First-principles data

TiRhCu2 (I4/mmm), (100) facet, film thickness 3.6 Å
functional: rMS-RPBEl
D(E) averaged from about 0.2 eV below to about 0.2 eV above E_F: 0.820 states/eV per atom

Hf3N (R-3c)
functional: r²SCAN+SOC
D(E) averaged from about 0.2 eV below to about 0.2 eV above E_F: 0.626 states/eV per atom

CaAuInGa (C2/m), (110) facet, film thickness 8.2 Å
functional: r²SCAN+D4
remark: doubtful
D(E) averaged from about 0.2 eV below to about 0.2 eV above E_F: 0.417 states/eV per atom

ScCu4P2 (R-3m), (11-20) surface, 5.9 Å film
functional: GGA-PBEsol
D(E) averaged from about 0.2 eV below to about 0.2 eV above E_F: 0.436 states/eV per atom

Ta4Rh5 (I4/mmm), (100) facet, film thickness 12.6 Å
functional: r2SCAN meta-GGA
D(E) averaged from about 0.2 eV below to about 0.2 eV above E_F: 0.766 states/eV per atom

AgCuAl4 (P3m1), (11-20) facet, film thickness 8.5 Å
functional: HSE06 hybrid DFT
remark: doubtful
D(E) averaged from about 0.2 eV below to about 0.2 eV above E_F: 0.243 states/eV per atom

TaMn, slab model of the (110) surface, t ≈ 13 Å, outermost Mn atoms replaced with Fe
functional: r2SCAN meta-GGA
D(E) averaged from about 0.2 eV below to about 0.2 eV above E_F: 0.471 states/eV per atom

LaRh2P2 (I4/mmm)
functional: optB88-vdW
D(E) averaged from about 0.2 eV below to about 0.2 eV above E_F: 0.429 states/eV per atom

Zr2V3Ru (P63/mmc), (10-10) surface, 9.0 Å film
functional: HSE06 hybrid DFT
D(E) averaged from about 0.2 eV below to about 0.2 eV above E_F: 0.717 states/eV per atom

YSc2Cu, (110) film, about 8 Å thick (on the ordered crystal's own axes)
functional: optB88-vdW
D(E) averaged from about 0.2 eV below to about 0.2 eV above E_F: 1.350 states/eV per atom

Hf2Ni3CuAl2 (P3m1), (11-20) facet, film thickness 6.1 Å
functional: HSE06 hybrid DFT
D(E) averaged from about 0.2 eV below to about 0.2 eV above E_F: 0.590 states/eV per atom

NiCuTe (F-43m)
functional: OFR2
D(E) averaged from about 0.2 eV below to about 0.2 eV above E_F: 0.519 states/eV per atom
mean Fermi velocity ⟨v_F⟩: 5.942 10⁵ m/s

BaAuGa2, slab model of the (11-20) surface, around 9 Å in thickness, indices relative to the ordered structure's axes, outermost Ga exchanged for Cd
functional: GGA-PBEsol
D(E) averaged from about 0.2 eV below to about 0.2 eV above E_F: 0.648 states/eV per atom

BaZnInGa2 (Imm2)
functional: GGA-PBEsol
D(E) averaged from about 0.2 eV below to about 0.2 eV above E_F: 0.363 states/eV per atom
VRH shear modulus G: 30.85 GPa
Hill-averaged Young's modulus: 77.11 GPa
Voigt-Reuss-Hill Poisson ratio ν_VRH: 0.249
isotropic aggregate V_P: 3.744 km/s
polycrystalline transverse sound velocity: 2.163 km/s

Sc3IrRh2Sn3 (P-62m), (10-10) facet, film thickness 12.8 Å
functional: r2SCAN meta-GGA
D(E) averaged from about 0.2 eV below to about 0.2 eV above E_F: 0.657 states/eV per atom

In4Bi (C2/m), (010) surface, 9.4 Å film
functional: PBEsol+D3(BJ)
D(E) averaged from about 0.2 eV below to about 0.2 eV above E_F: 0.511 states/eV per atom

Mg3Hf3Zr (P63/m), (0001) surface, 9.9 Å film
functional: HSE06 hybrid DFT
D(E) averaged from about 0.2 eV below to about 0.2 eV above E_F: 0.745 states/eV per atom

YRuCo2Ga4 (R-3m)
functional: GGA-PBEsol
D(E) averaged from about 0.2 eV below to about 0.2 eV above E_F: 0.540 states/eV per atom

BaGa4 (I4/mmm)
functional: MGGAC
D(E) averaged from about 0.2 eV below to about 0.2 eV above E_F: 0.222 states/eV per atom

Au7Ag5 (C2/m), (010) facet, film thickness 13.0 Å
functional: DFT-LDA
D(E) averaged from about 0.2 eV below to about 0.2 eV above E_F: 0.266 states/eV per atom

Co5CuAl6 (Cmmm), (010) surface, 12.1 Å film
functional: vdW-DF2
D(E) averaged from about 0.2 eV below to about 0.2 eV above E_F: 0.540 states/eV per atom
maximum local spin moment: 0.003 Bohr magnetons

Li4IrO5 (I4/m), (001) surface, 7.8 Å film
functional: r2SCAN meta-GGA
D(E) averaged from about 0.2 eV below to about 0.2 eV above E_F: 0.673 states/eV per atom

Hf4BiAsP2 (P-6m2)
functional: DFT-LDA
D(E) averaged from about 0.2 eV below to about 0.2 eV above E_F: 0.225 states/eV per atom

MoRu4Al3 (I4/mmm), (100) facet, film thickness 4.2 Å
functional: GGA-PBEsol
D(E) averaged from about 0.2 eV below to about 0.2 eV above E_F: 1.301 states/eV per atom

La3Bi2Te (P-3m1), (11-20) facet, film thickness 9.2 Å
functional: MS0
D(E) averaged from about 0.2 eV below to about 0.2 eV above E_F: 0.469 states/eV per atom

La4YCu5 (P4/mmm)
functional: r2SCAN meta-GGA
D(E) averaged from about 0.2 eV below to about 0.2 eV above E_F: 0.785 states/eV per atom

ScPtSn (P63mc), (10-10) facet, film thickness 7.8 Å
functional: HSE06 hybrid DFT
D(E) averaged from about 0.2 eV below to about 0.2 eV above E_F: 0.511 states/eV per atom

IrRh2In4 (R-3m), (10-11) facet, film thickness 11.5 Å
functional: GGA-PBEsol
D(E) averaged from about 0.2 eV below to about 0.2 eV above E_F: 0.604 states/eV per atom

MnGa12 (Im-3), (001) facet, film thickness 7.5 Å
functional: HSE12s
remark: doubtful
D(E) averaged from about 0.2 eV below to about 0.2 eV above E_F: 0.317 states/eV per atom

VMn2Co (Fm-3m)
functional: r2SCAN meta-GGA
remark: doubtful
D(E) averaged from about 0.2 eV below to about 0.2 eV above E_F: 0.686 states/eV per atom
mean Fermi velocity ⟨v_F⟩: 2.736 10⁵ m/s
spin polarization near E_F: -23.33 %
maximum local spin moment: 3.043 Bohr magnetons

MgAgSn (F-43m), (110) surface, 18.2 Å film
functional: r²SCAN+SOC
D(E) averaged from about 0.2 eV below to about 0.2 eV above E_F: 0.386 states/eV per atom

Fe3CoPt4 (P4/mmm), (110) surface, 3.8 Å film
functional: WC
D(E) averaged from about 0.2 eV below to about 0.2 eV above E_F: 1.129 states/eV per atom
spin polarization near E_F: -70.90 %
maximum local spin moment: 3.299 Bohr magnetons